According to r2SCAN with semicore states, a Ga atom (bonded to 4 O at 1.82 to 1.86 Å) (the 4th highest in coupling of 4 such) in amorphous Ga-Zn oxide (Ga:Zn = 2:1) (defect-free, quenched sample 8) (remark: such values missed their lab check; a learned potential made the glass) has a quadrupole coupling C_Q of ⁷¹Ga of -15.6 MHz.
According to LAK on r2SCAN geometries, a Ga atom (bonded to 5 O at 1.87 to 1.99 Å) in amorphous Ga-Zn mixed oxide with a molar Ga-to-Zn ratio of 5:1 (pristine structure from quench run 5) (remark: such values missed their lab check; a learned potential made the glass) has a quadrupole coupling C_Q of ⁷¹Ga of 22.3 MHz.
At the HSE06 on r2SCAN geometries level, a Ga atom (bonded to 4 O; 2.67 Å from the defect) at interstitial H (charge -1; as a hydroxyl; nearest metals Ga at 2.4 Å, Ga at 2.6 Å, Ga at 2.7 Å, Ga at 2.7 Å and Ga at 2.8 Å) in amorphous In-Ga mixed oxide with a molar In-to-Ga ratio of 1:5 (remark: such values missed their lab check; a learned potential made the glass; metals trap two of the electrons, and in HSE06 such forms are almost never as stable as charge +1) shows a quadrupole coupling C_Q of ⁷¹Ga of -21.6 MHz.
According to LAK on r2SCAN geometries, a Ga atom (bonded to 4 O; 3.74 Å from the defect) at an O vacancy holding two H (charge 0; as two H on metals; the missing O was bonded to 1 Ga and 2 Zn; nearest metals Ga at 1.8 Å, Zn at 2.0 Å, Zn at 2.1 Å, Zn at 2.8 Å and Zn at 3.7 Å) in amorphous Ga-Zn mixed oxide with a molar Ga-to-Zn ratio of 1:1 (remark: such values missed their lab check; a learned potential made the glass) has a quadrupole coupling C_Q of ⁷¹Ga of 13.8 MHz.
At the LAK on r2SCAN geometries level, a Ga atom (bonded to 4 O at 1.81 to 1.87 Å) (the 2nd highest in coupling of 3 such) in amorphous In-Ga-Zn-O (In:Ga:Zn = 1:4:1) (pristine structure from quench run 6) (remark: such values missed their lab check; a learned potential made the glass; the sign means little, as η is near 1) shows a quadrupole coupling C_Q of ⁷¹Ga of -11.2 MHz.
According to LAK on r2SCAN geometries, a Ga atom (bonded to 4 O; 3.86 Å from the defect) at an O vacancy holding one H (charge +1; as H on metal; the missing O was bonded to 1 In and 2 Ga; nearest metals Ga at 1.8 Å, Ga at 1.9 Å, In at 2.1 Å, Ga at 3.0 Å and Ga at 3.3 Å) in amorphous In-Ga mixed oxide with a molar In-to-Ga ratio of 1:2 (remark: such values missed their lab check; a learned potential made the glass) has a quadrupole coupling C_Q of ⁷¹Ga of -20.8 MHz.